Calculated properties

When an In atom (with a share of the trapped electrons; neighbours O at 2.11, 2.14, 2.17 and 2.19 Å; nearest metal In at 2.92 Å; 4.39 Å from the defect) at interstitial H (charge -1; as a hydroxyl; nearest metals Zn at 2.5 Å, Zn at 2.6 Å, Zn at 2.6 Å, In at 2.7 Å and In at 2.8 Å) in amorphous indium zinc oxide with an atomic In:Zn ratio of 2:1 is calculated with r2SCAN (remark: not checked against measurements; a learned potential made the glass; it may ionize in a larger cell; metals trap two of the electrons, and in HSE06 such forms are almost never as stable as charge +1; without the cell's charged background, about 0.2 eV higher per unit of positive charge; with the core hole its sign may differ), the initial-state In 1s core-level binding energy shift relative to the In average in the defect-free film is 0.41 eV and the initial-state contribution to the In 1s binding energy shift, referenced to the same atom with no defect present is 0.12 eV.
When an In atom (bonded to 5 O; 3.67 Å from the defect) at interstitial H (charge +1; as a hydroxyl; nearest metals In at 2.5 Å, Zn at 2.5 Å, Zn at 2.8 Å, In at 2.9 Å and In at 3.0 Å) in amorphous InGaZnO_x (In/Ga/Zn molar ratio 3/2/1) is calculated with r2SCAN (remark: not checked against measurements; a learned potential made the glass; without the cell's charged background, about 0.2 eV higher per unit of positive charge; with the core hole its sign may differ), the initial-state In 1s core-level binding energy shift relative to the In average in the defect-free film is 0.01 eV and the initial-state contribution to the In 1s binding energy shift, referenced to the same atom with no defect present is -0.16 eV.
When an In atom (with a share of the trapped electrons; neighbours O at 2.20, 2.28, 2.29 and 2.31 Å; nearest metal Zn at 2.73 Å; 1.7 Å from the defect) at an O vacancy with one H 3.4 Å away (charge -1; as H on metal; the missing O was bonded to 3 In and 1 Zn; the metals nearest to the vacant site are In at 1.7 Å, Zn at 2.0 Å, Zn at 2.2 Å, Zn at 2.7 Å and Zn at 3.0 Å) in amorphous indium zinc oxide with an atomic In:Zn ratio of 1:3 is calculated with r2SCAN (remark: not checked against measurements; a learned potential made the glass; it may ionize in a larger cell; metals trap two of the electrons, and in HSE06 such forms are almost never as stable as charge +1; without the cell's charged background, about 0.2 eV higher per unit of positive charge; with the core hole its sign may differ), the initial-state In 1s core-level binding energy shift relative to the In average in the defect-free film is 0.25 eV and the initial-state contribution to the In 1s binding energy shift, referenced to the same atom with no defect present is -0.03 eV.
When an In atom (bonded to 5 O; 2.74 Å from the defect) at interstitial H (charge +1; as a hydroxyl; nearest metals Zn at 2.4 Å, In at 2.6 Å, In at 2.7 Å, In at 2.8 Å and In at 3.4 Å) in amorphous In-Ga-Zn oxide (In:Ga:Zn = 3:1:1) is calculated with r2SCAN (remark: not checked against measurements; a learned potential made the glass; without the cell's charged background, about 0.2 eV higher per unit of positive charge; with the core hole its sign may differ), the initial-state In 1s core-level binding energy shift relative to the In average in the defect-free film is 0.39 eV and the initial-state contribution to the In 1s binding energy shift, referenced to the same atom with no defect present is 0.11 eV.
We ran r2SCAN on an In atom (bonded to 6 O; 3.81 Å from the defect) at an O vacancy (charge +2; the missing O was bonded to 2 In, 1 Ga and 1 Zn; nearest metals In at 1.9 Å, Ga at 2.0 Å, In at 2.6 Å, In at 2.9 Å and Zn at 3.2 Å) in amorphous In-Ga-Zn oxide (In:Ga:Zn = 3:1:2) (remark: not checked against measurements; a learned potential made the glass; includes a lasting rearrangement of the glass; without the cell's charged background, about 0.2 eV higher per unit of positive charge; with the core hole its sign may differ) and found that its initial-state In 1s core-level binding energy shift relative to the In average in the defect-free film is 0.25 eV and its initial-state contribution to the In 1s binding energy shift, referenced to the same atom with no defect present is 0.04 eV.
When an In atom (bonded to 4 O; 3.83 Å from the defect) at an O vacancy holding one H (charge -1; as H on metal; the missing O was bonded to 1 In, 1 Ga and 1 Zn; nearest metals Ga at 1.8 Å, Zn at 1.9 Å, Zn at 2.5 Å, In at 2.7 Å and Ga at 3.6 Å) in amorphous InGaZnO_x (In/Ga/Zn molar ratio 2/1/2) is calculated with r2SCAN (remark: not checked against measurements; a learned potential made the glass; it may ionize in a larger cell; metals trap two of the electrons, and in HSE06 such forms are almost never as stable as charge +1; without the cell's charged background, about 0.2 eV higher per unit of positive charge; with the core hole its sign may differ), the initial-state In 1s core-level binding energy shift relative to the In average in the defect-free film is 0.01 eV and the initial-state contribution to the In 1s binding energy shift, referenced to the same atom with no defect present is -0.13 eV.
When an In atom (neighbours O at 2.18, 2.19, 2.30, 2.37 and 2.45 Å; H at 1.72 Å; nearest metal Ga at 3.10 Å; 1.72 Å from the defect) at an O vacancy with one H 3.2 Å away (charge -1; as H on metal; the missing O was bonded to 2 In, 1 Ga and 1 Zn; the metals nearest to the vacant site are Ga at 1.5 Å, In at 1.9 Å, In at 2.1 Å, Ga at 3.7 Å and In at 3.8 Å) in amorphous InGaZnO_x (In/Ga/Zn molar ratio 4/1/1) is calculated with r2SCAN (remark: not checked against measurements; a learned potential made the glass; it may ionize in a larger cell; metals trap two of the electrons, and in HSE06 such forms are almost never as stable as charge +1; includes a lasting rearrangement of the glass; without the cell's charged background, about 0.2 eV higher per unit of positive charge; with the core hole its sign may differ), the initial-state In 1s core-level binding energy shift relative to the In average in the defect-free film is 0.16 eV and the initial-state contribution to the In 1s binding energy shift, referenced to the same atom with no defect present is -0.27 eV.
We ran r2SCAN on an In atom (with a share of the trapped electrons; neighbours O at 2.07, 2.15, 2.23 and 2.62 Å; H at 2.18 Å; nearest metal In at 2.97 Å; 1.72 Å from the defect) at an O vacancy holding one H (charge -1; as H on metal; the missing O was bonded to 4 In; nearest metals In at 1.7 Å, In at 2.4 Å, In at 2.4 Å, In at 2.8 Å and Zn at 3.4 Å) in amorphous indium zinc oxide with an atomic In:Zn ratio of 5:1 (remark: not checked against measurements; a learned potential made the glass; metals trap two of the electrons, and in HSE06 such forms are almost never as stable as charge +1; without the cell's charged background, about 0.2 eV higher per unit of positive charge; with the core hole its sign may differ) and found that its initial-state In 1s core-level binding energy shift relative to the In average in the defect-free film is 0.38 eV and its initial-state contribution to the In 1s binding energy shift, referenced to the same atom with no defect present is 0.55 eV.